Computed values

rhombohedral GaAl₆Sb₄As₃ [#160], under biaxial strain of +3% in the (0001) plane by HSE06 → computed band-gap energy 0.82 eV
hexagonal Sr₅Ga₅Pb [#187] by MS-PBEl → computed band-gap energy 0.00 eV
monoclinic RbZn₂I₅ [#5] by SOGGA → computed band-gap energy 3.02 eV
PbHgZnTe3 [I4mm], at 1 GPa by HSE06 → computed band-gap energy 0.00 eV